DFT results

When InAs (F-43m) with 6.25% of the In atoms replaced by Mg (1.1×10²¹ cm⁻³) (periodic array of neutral dopants, at the undoped r2SCAN+rVV10 lattice, no spin-orbit coupling) is calculated with r2SCAN (remark: not checked against measurements), the height of the valence-band maximum (VBM) above the Fermi energy is 0.263 eV and the height of the conduction-band minimum (CBM) above the Fermi energy is 0.552 eV.
When substitutional Ta on the Hf site (Ta<sub>Hf</sub>) in monoclinic hafnium oxide (P2<sub>1</sub>/c) (charge 0, spin 1/2, about C1 symmetry, nucleus: O with 1 Ta at 2.14 Å and 3 Hf at 2.17 to 2.27 Å, 2.14 Å from the atom with the most spin) is calculated with r2SCAN on HSE06 geometries, the nuclear quadrupole coupling constant of ¹⁷O is -1.05 MHz and the spin-up minus spin-down electron count in the atom's Voronoi cell is 0.038 electrons.
When oxygen vacancy (V_O) in the vicinity of the Al<sub>2</sub>O<sub>3</sub>/Si(001) interface (5.4 Å into the amorphous Al2O3 from interface 1, the upper (001) face of Si against Al2O3, at a site bonded to 4 Al) is calculated with HSE06 (remark: one site in one model), the net magnetic moment (spin only) in charge state +1 is 1 μB, the shortest Al···Al separation across the vacancy, charge state +1 is 3.01 Å and the peak single-atom spin from Hirshfeld population analysis, on Al, in the +1 charge state is 0.24 μB.
We ran optB88-vdW//rev-vdW-DF2 on CH<sub>3</sub>OH(ads) → CH<sub>3</sub>(ads) + OH(ads) on ScSi(010) (Sc/Si termination, cell axes c < a < b) (remark: not checked against measurements; the program warned about an electronic state) and found that its ΔE of reaction with adsorbates at infinite separation is -2.00 eV.